{"compound": "CaYCuZn", "space_group": "P4mm", "method": "r²SCAN", "C_abs/V of a small sphere in water (400–700 nm) [μm²/μm³]": 28, "C_abs/V of a small sphere in water (700–1350 nm) [μm²/μm³]": 6.3}
{"compound": "Cs2AgLaI6", "space_group": "P-3m1", "method": "r²SCAN + spin-orbit coupling", "VB spin splitting [meV]": 0.00, "valence-band linear Rashba/Dresselhaus spin-splitting coefficient [eV Å]": 0.00, "energy separation of the spin-split conduction bands [meV]": 0.00, "coefficient α of the linear-in-k spin splitting in the conduction band [eV Å]": 0.00}
{"compound": "C7H4Ag3O5P", "space_group": "P21/c, monoclinic", "method": "r²SCAN+rVV10", "formation enthalpy [eV atom⁻¹]": -0.54}
{"compound": "RbLiTlCl3", "space_group": "P21/m, monoclinic", "method": "r²SCAN+rVV10", "conduction-band effective mass 2° off the bc-plane normal [m_e]": 0.55, "electron mass parallel to the b-axis [m_e]": 1.1, "effective mass of electrons at an angle of 2° to the crystallographic c axis [m_e]": 6.3}